Ti4InN(100) surface in Cmcm, #63, outermost layer Ti4InN, subsurface Ti4InN
functional: r2SCAN
work function φ: 3.9 eV

Hf2AsSe2(0001) surface in R-3m, #166, outermost layer Se, subsurface Hf
functional: r2SCAN+rVV10
work function φ: 5.0 eV

Ca5Ni15B4(10-11) surface in P63/mmc, #194, outermost layer Ca, subsurface CaNi and B
functional: r2SCAN
work function φ: 3.3 eV

yttrium hexaboride (YB6) in Pm-3m, #221, (111) surface plane, outermost layer 3 B, subsurface Y
functional: r2SCAN
work function φ: 4.2 eV
experiment: YB6 (Pm-3m): work function 2.22 eV (extrapolated to 0 K; increases linearly with temperature, thermionic emission)

PrV2Al20(100) surface in Fd-3m, #227, outermost layer 4 Al, subsurface Al
functional: r2SCAN
work function φ: 4.3 eV

Ba4InIrO8 in Cmmm, (041) surface, ending in BaO over 2 O
functional: r2SCAN
work function φ: 3.0 eV

La5Ni6In11(100) surface in Cmmm, #65, outermost layer In, subsurface 2 La
functional: r2SCAN
work function φ: 3.2 eV

L12 TaCo3 in Pm-3m, (111) surface, ending in TaCo3 over TaCo3
functional: r2SCAN
work function φ: 5.0 eV

dimanganese arsenide (Mn2As) in P4/nmm, #129, (101) surface plane, outermost layer Mn, subsurface Mn and As
functional: r2SCAN
work function φ: 3.2 eV

half-Heusler ScNiSb(100) surface, outermost layer ScSb, subsurface Ni
functional: r2SCAN
work function φ: 3.4 eV

L21 Pd2ZrIn(111) surface, outermost layer half a layer of In, subsurface Pd
functional: r2SCAN
work function φ: 4.5 eV

Ti3VN4 in Pm-3m, (210) surface, ending in TiVN2 over Ti2N2
functional: r2SCAN
work function φ: 3.2 eV

La3Y2Mg3(011) surface in Immm, #71, outermost layer Mg, subsurface La and Y
functional: r2SCAN
work function φ: 3.2 eV

CeCo3B2(0001) surface in P6/mmm, #191, outermost layer CeB2, subsurface 3 Co
functional: r2SCAN
work function φ: 2.3 eV

Pr3Ag4Sn4(001) surface in Immm, #71, outermost layer PrSn2, subsurface Pr
functional: r2SCAN
work function φ: 4.3 eV

Sr3Fe2RuO9(01-12) surface in P-3m1, #164, outermost layer half a layer of O, subsurface SrRu0.5O (out of SrRuO), half a layer of O and SrFeO
functional: r2SCAN
work function φ: 4.2 eV

ScMg2Rh(103) surface in I4/mmm, #139, outermost layer Sc, subsurface Mg and Rh
functional: r2SCAN
work function φ: 3.2 eV

TmFe2Si2(101) surface in I4/mmm, #139, outermost layer Tm, subsurface Fe
functional: r2SCAN
work function φ: 2.7 eV

LaCoAsN(001) surface in P4/nmm, #129, outermost layer As, subsurface 2 Co
functional: r2SCAN
work function φ: 4.7 eV

PuRu3B2(0001) surface in P6/mmm, #191, outermost layer half a layer of PuB2, subsurface 3 Ru
functional: r2SCAN
work function φ: 3.7 eV

CuMnCr4Se8(111) surface in F-43m, #216, outermost layer Cr, subsurface Cu
functional: r2SCAN
work function φ: 4.0 eV

HfFeGa5 in P4/mmm, (001) surface, ending in 2 Ga over Fe
functional: r2SCAN
work function φ: 4.3 eV

barium hexaboride (BaB6) in Pm-3m, #221, (110) surface plane, outermost layer half a layer of BaB2, subsurface 2 B
functional: r2SCAN
work function φ: 3.2 eV
experiment: BaB6 (Pm-3m): work function 3.5 eV (thermionic)

GdFe2Si2(101) surface in I4/mmm, #139, outermost layer half a layer of Gd, subsurface Fe
functional: r2SCAN
work function φ: 3.0 eV

ordered Ag2Te0.5Se2.5(101) surface in I4/m, #87, outermost layer Se, subsurface Ag and Se
functional: r2SCAN
work function φ: 5.2 eV

LaAuAl in Pnma, (001) surface, ending in La over AuAl
functional: r2SCAN
work function φ: 1.9 eV

Ti5Ge(010) surface in Cmmm, #65, outermost layer TiGe, subsurface Ti
functional: r2SCAN
work function φ: 3.8 eV

Cu2HgGeTe3S(110) surface in Cm, #8, outermost layer Te, subsurface Cu
functional: r2SCAN+rVV10
work function φ: 5.4 eV

Hf3Cu4Si2(11-21) surface in P-62m, #189, outermost layer 2 Cu, subsurface Hf
functional: r2SCAN
work function φ: 4.2 eV

YAu2Ga(0001) surface in P63/mmc, #194, outermost layer half a layer of Au, subsurface Ga
functional: r2SCAN
work function φ: 4.3 eV

Fe7SnN2(100) surface in P4/mmm, #123, outermost layer Fe4N2, subsurface Fe3Sn
functional: r2SCAN
work function φ: 4.2 eV

CoTi2S4 in C2/m, (201) surface, ending in S over Ti, S and Co
functional: r2SCAN
work function φ: 5.0 eV